Calculated properties

formula & system & theory & remark & shortest adsorbate–surface Ga–H distance [Å] & largest change in Ga–C bond distance upon adsorption [Å] \\
\hline
GaEt3 adsorbed on Ge(100)-(2×1), with one H on each dimer atom & adsorbed without dissociation, 0.78/nm² & r2SCAN+rVV10 & - & 1.99 & 0.015 \\
GaMe3 adsorbed on Si(100)-(2×1), with one H on each dimer atom & adsorbed without dissociation, 0.85/nm² & r2SCAN+rVV10 & at best metastable, as a reacted form is lower in r2SCAN+rVV10 & 2.09 & 0.011 \\